Simulation summary

Eu₂AgAuAs₂ (space group P-6m2) (+3% uniaxial strain along [1-100]) was studied in DFT (r2SCAN), where its mean atomic volume equals 23.8 Å³/atom. Within PBEsol+DMFT, InPt₅Pd₂ (space group I4/mmm) is found to have a largest long-lived d-shell local moment in the paramagnetic state of 0.053 μ_B, a highest instantaneous on-site magnetic moment of the d electrons of 0.749 μ_B and a ratio of the quasiparticle effective mass to the band mass of 1.026. Within r2SCAN+D3(BJ), C₂₀H₁₀N₂ (space group P-1) (at 6 GPa) is found to have a maximum first-shell bond length around carbon of 1.440 Å and a volume strain εV of -19.10 %. Within RPA@r2SCAN, Hf₂V₃Fe (space group R-3m) is found to have an enthalpy of formation of -0.17 eV atom⁻¹.